DFT results

At the rev-vdW-DF2//r2SCAN+rVV10 level, the reaction Sn* + 4 F* + 2 N2H4(g) → Sn vacancy + SnF4(N2H4)2(g) at a top Sn atom (originally bonded to 5 O and 1 F) on fluorinated (110) face of rutile-phase SnO$_2$ carrying 9.3 fluorine atoms per square nanometer (A = 1.29 nm² per surface cell) (remark: not checked against measurements; sensitive to the slab's thickness) shows an overall ΔE per removed atom of 2.19 eV.
At the ωB97M-V//r2SCAN+rVV10 level, the reaction Zr* + 4 F* + 3 HNMe2(g) → Zr vacancy + ZrF(NMe2)3(g) + 3 HF(g) at a top Zr atom (originally bonded to 6 F; already out on the surface, 6.4 Å from its lattice site) on fluorinated (-111) facet of m-ZrO$_2$ carrying 18.0 F per square nanometre (after surface restructuring, in a cell of 1.33 nm²) (remark: r2SCAN+rVV10 missed its lab check on which materials etch; the last uptake includes an O atom's return to its site; the surface has many rebuilt forms, and lower ones may exist; the surface is metastable, as it has a lower form) shows an overall ΔE per removed atom of 6.11 eV.
At the HSE06-D3(BJ)//r2SCAN+rVV10 level, the reaction Al* + 3 F* + 2 CH3SH(g) → Al vacancy + AlF(SCH3)2(g) + 2 HF(g) at a top Al atom (originally bonded to 3 F and 3 O) on surface-fluorinated α-Al$_2$O$_3$(0001), 10.2 F nm⁻² (after surface restructuring, in a cell of 1.37 nm²) (remark: r2SCAN+rVV10 missed its lab check on which materials etch; the surface has many rebuilt forms, and lower ones may exist) shows an overall ΔE per removed atom of 5.86 eV.
At the HSE06-D3(BJ)//r2SCAN+rVV10 level, the etch reaction CdF2(s) + 2 NH3(g) → CdF2(NH3)2(g) of bulk CdF2 [Fm-3m] (remark: only r2SCAN+rVV10 has a lab check's verdict) shows an overall ΔE per removed atom of 1.45 eV.
At the RPBE//r2SCAN+rVV10 level, the reaction Al* + 3 F* + CH4(g) → Al vacancy + AlF2(CH3)(g) + HF(g) at a top Al atom (originally bonded to 6 F) on (01-12) surface of α-AlF$_3$ at its hexacoordinate site (A = 1.92 nm² per surface cell) (remark: r2SCAN+rVV10 missed its lab check on which materials etch) shows an overall ΔE per removed atom of 4.95 eV.
According to ωB97M-V//r2SCAN+rVV10, the reaction Hf* + 4 F* + 3 H2(g) → Hf vacancy + HfH3F(g) + 3 HF(g) at a top Hf atom (originally bonded to 6 F) on HfF4(-111) (1.78 nm² cell) (remark: r2SCAN+rVV10 missed its lab check on which materials etch) has an overall ΔE per removed atom of 9.49 eV.
According to HSE06-D3(BJ)//r2SCAN+rVV10, the reaction Ga* + 3 F* + 3 HBr(g) → Ga vacancy + GaBr3(g) + 3 HF(g) at a top Ga atom (originally bonded to 5 F) on GaF3(01-12) at its fivefold site (2.01 nm² cell) (remark: r2SCAN+rVV10 missed its lab check on which materials etch) has an overall ΔE per removed atom of 2.42 eV.
According to r2SCAN+rVV10, the etch reaction LiF(s) + iPrOH(g) → Li(OiPr)(g) + HF(g) of bulk crystalline LiF [Fm-3m] has an overall ΔE per removed atom of 3.73 eV.
At the RPBE//r2SCAN+rVV10 level, the etch reaction PdCl2(s) + 2 H(Me2amd)(g) → Pd(Me2amd)2(g) + 2 HCl(g) (Me2amd = N,N'-dimethylacetamidinate) of bulk crystalline PdCl$_2$ [Pnnm] (remark: only r2SCAN+rVV10 has a lab check's verdict) shows an overall ΔE per removed atom of 1.10 eV.
According to HSE06-D3(BJ)//r2SCAN+rVV10, the etch reaction InF3(s) + 2 PEt3(g) → InF3(PEt3)2(g) of bulk crystalline InF$_3$ [R-3c] (remark: only r2SCAN+rVV10 has a lab check's verdict) has an overall ΔE per removed atom of 0.30 eV.
At the HSE06-D3(BJ)//r2SCAN+rVV10 level, the etch reaction BaF2(s) + HCl(g) → BaFCl(g) + HF(g) of bulk crystalline BaF$_2$ [Fm-3m] (remark: only r2SCAN+rVV10 has a lab check's verdict) shows an overall ΔE per removed atom of 3.67 eV.
At the RPBE//r2SCAN+rVV10 level, the reaction Zr* + 4 F* + iPrOH(g) → ZrF3(OiPr)(g) + HF(g) at the added Zr atom (originally bonded to 6 F) on β-ZrF$_4$(100) with one additional formula unit of ZrF$_4$ (A = 1.54 nm² per surface cell) (remark: r2SCAN+rVV10 missed its lab check on which materials etch) shows an overall ΔE per removed atom of 0.21 eV.